Within DFT-HSE06, missing O atom with Cl added, near the boundary of amorphous SiO$_2$ on amorphous InGaZnO$_4$ (model 2) (d$_{int}$ = 5.7 Å (in a-SiO$_2$, from interface #1)) (remark: one site in one model; not checked against measurements) is found to have an energy required to remove the Cl atom to a free neutral atom at fixed defect charge +1 of 4.15 eV, an energy required to remove the Cl atom to a free neutral atom at fixed defect charge 0 of 0.76 eV, a Cl binding energy with E$_F$ at the valence band edge of a-InGaZnO$_4$ (free-atom reference, positive = bound) of 1.23 eV, a detachment energy of chlorine as a free atom when the Fermi level lies at midgap of amorphous InGaZnO$_4$ of 2.54 eV and a chlorine binding energy (positive when bound, relative to the free atom) for E$_F$ at the bottom of the conduction band of amorphous InGaZnO$_4$ of 1.89 eV.